Computed values

Crystal  Space group  Case  Method  Remark  Result
HfO2 (hafnia)  -  recoiling Hf atom, monoclinic baddeleyite structure, axes a < b < c, β = 99°, bonded to 7 O, 192-atom cell at 0 K, kicked about 3° off [001], 31° from pointing at a bonded neighbour, on a line that passes 1.1 Å from the O atom 1.8 Å ahead  r2SCAN molecular dynamics  this method missed its lab check in oxides  threshold displacement energy for any permanent damage 37.4 eV; threshold displacement energy for Frenkel pair formation (not necessarily involving the struck atom) 37.4 eV
Al2O3 (aluminum oxide)  -  recoiling Al atom, corundum structure, bonded to 6 O, 190-atom cell at 0 K, kicked about 3° off [000-1], 61° from pointing at a bonded neighbour, on a line that passes 0.2 Å from the Al atom 3.8 Å ahead  r2SCAN molecular dynamics  this method missed its lab check in oxides; an atom ends near the limit at which its site counts as vacant; there may be one vacancy fewer  threshold displacement energy for Frenkel pair formation (not necessarily involving the struck atom) 59.0 eV
BN (boron nitride)  F-43m  recoiling N atom, bonded to 4 B, 184-atom cell at 0 K, kicked along [0.32 -0.48 1], 26° from pointing at a bonded neighbour, on a line that passes 0.6 Å from the N atom 4.4 Å ahead  r2SCAN molecular dynamics  not checked against measurements  threshold displacement energy for any permanent damage 53.8 eV; threshold displacement energy for Frenkel pair formation (not necessarily involving the struck atom) 53.8 eV
InP (indium phosphide)  F-43m  recoiling P atom, bonded to 4 In, 144-atom cell at 0 K, kicked along [0.17 -1 0.01], 48° from pointing at a bonded neighbour, on a line that passes 1.7 Å from the In atom 4.6 Å ahead  r2SCAN molecular dynamics  not checked against measurements  threshold displacement energy for any permanent damage 15.0 eV; threshold displacement energy for Frenkel pair formation (not necessarily involving the struck atom) 15.0 eV
AlSb (aluminum antimonide)  F-43m  recoiling Sb atom, bonded to 4 Al, 144-atom cell at 0 K, kicked along [-0.2 -1 -0.57], 29° from pointing at a bonded neighbour, on a line that passes 1.3 Å from the Al atom 2.3 Å ahead  r2SCAN molecular dynamics  not checked against measurements  threshold displacement energy for any permanent damage 16.4 eV; threshold displacement energy for Frenkel pair formation (not necessarily involving the struck atom) 16.4 eV
SiO2 (silica)  -  recoiling Si atom, α-quartz structure, bonded to 4 O, 180-atom cell at 0 K, kicked along [-0.41 0.18 0.24 -1], 51° from pointing at a bonded neighbour, on a line that passes 1.2 Å from the O atom 1.1 Å ahead  r2SCAN molecular dynamics  this method missed its lab check in oxides; may depend on what counts as a vacant site  threshold displacement energy for Frenkel pair formation (not necessarily involving the struck atom) 37.4 eV